Q: What does PBEsol ΔSCF on r²SCAN+rVV10 geometries give for a surface Al atom (bonded to 6 Al, and to Cl of the adsorbate; 0.3 Å above the adsorbate-free surface's top heavy atom) beside the adsorbed product of the step SiCl4 → SiCl3* + Cl* on bare Al(111) (coverage 0.91 per nm²) (remark: its lab check passed, but had no case like this; the product may have lower forms)?
A: The BE(Al 2p3/2) relative to the Fermi edge with single-line experimental calibration is 73.04 eV and the Al 2p3/2 relative binding energy (substrate line set to zero) is 0.39 eV.